DFT results

monoclinic ordered GaAs0.5Sb0.5 (P21, #4) / r2SCAN+D3(BJ) / N(E) within ~0.2 eV of E_F 0.356 states/eV per atom
YbNi4Cd (F-43m), Cu substituting for Ni, 1 in 16 / PET-OMat-S (machine-learned potential) / energy of substitution 0.10 eV
monoclinic HfZr2Ti3N6 (P2/m, #10), B_N (next to 4 Ti and 2 Zr), 1 out of 12 / r²SCAN / N(E) within ~0.4 eV of E_F 0.385 states/eV per atom
tetragonal CaGa3Al (I4mm, #107) / OFR2 (remark: doubtful: it includes the strain energy of another functional's geometry) / E_form -0.35 eV/atom
monoclinic Mg2Al3GaTe8 (C2, #5) / HSE / calculated energy band gap 2.46 eV
tetragonal RaFAt (P4/nmm, #129) / r2SCANh / calculated widest gap in the density of states around E_F 4.306 eV / calculated energy gap between occupied and unoccupied states 4.306 eV
orthorhombic K2Ag2ZrS4 (C222, #21) / MS1 / calculated energy band gap 2.37 eV
monoclinic MgInAlO4 (Cm, #8), Si_Al (4-fold site), 1 out of 4 / LDA (remark: doubtful) / net spin magnetic moment per cell 0.000 Bohr magnetons / maximum local spin moment 0.000 Bohr magnetons
rhombohedral SrNi2Ge (R-3m, #166), (11-20)-oriented surface, film 6.1 angstroms in thickness / PET-OMat-S (machine-learned potential) / E_surf 1.05 J m⁻²
triclinic ordered Sn0.125Ge0.25Si0.625 (P1, #1), B_Si (site 4 of 5), 1 out of 30 / TM / calculated energy gap between occupied and unoccupied states 0.000 eV
hexagonal SrAuP (P63/mmc, #194), (11-20)-oriented surface, film 6.5 angstroms in thickness / mTASK / calculated min. direct gap 0.929 eV
monoclinic FeAs4 (C2/m, #12), (001)-oriented surface, film 9.3 angstroms in thickness / GGA-PBEsol / average distance from each atom to its closest neighbor 2.309 Å / geometric slab thickness excluding atomic radii 7.712 Å / shortest interatomic distance 2.269 Å